DFT results

HSE06 gives a single indium vacancy near the interface of fully strained In0.5Ga0.5As on (001)-oriented InP (6.7 Å inside the InP layer from interface no. 1, 4-fold P coordination) (remark: one site in one model; a metastable level; the defect moves or rebonds away from this site; not converged with the cell's size; this method missed its lab check; includes rebonding) an optical (vertical) defect level for charge -2 → -1, referenced to the valence band edge of In0.5Ga0.5As of -0.05 eV, a reorganization energy in the final charge state, q = -2 → -1 of 0.40 eV and an offset ΔQ of the potential energy minima in the configuration coordinate diagram, -1/-2 of 23.8 amu^½ Å.
HSE06 gives V_As close to the interface of Al2O3 and As-terminated In0.5Ga0.5As(001) (9.7 Å from interface 1 toward the In0.5Ga0.5As bulk, top As-terminated (001) In0.5Ga0.5As/Al2O3 boundary, bonds to 2 Ga + 2 In) (remark: one site in one model; one charge is only metastable; not converged with the cell's size; this method missed its lab check; includes rebonding) an optical (vertical) defect level for charge 0 → -1, referenced to the valence band edge of In0.5Ga0.5As of 0.97 eV, a reorganization energy in the final charge state, q = 0 → -1 of 0.31 eV, an optical (vertical) defect level for charge -1 → 0, referenced to the valence band edge of In0.5Ga0.5As of 0.40 eV, a reorganization energy in the final charge state, q = -1 → 0 of 0.26 eV and an offset ΔQ of the potential energy minima in the configuration coordinate diagram, 0/-1 of 6.8 amu^½ Å.